Simulation summary

α-AlF3 (01-12) surface with one additional AlF3 unit on it, ligand transfer F* + AlH(CH3)2 → H* + AlF(CH3)2, which hands H to the added Al atom (originally bonded to 5 F), periodic surface cell, 1.92 nm² in area by ωB97M-V//r²SCAN+rVV10 (remark: not checked against measurements) → energy of the lowest-energy bound state located relative to the separated reactants -3.05 eV, reaction energy from the deepest bound state found to the separated products 2.81 eV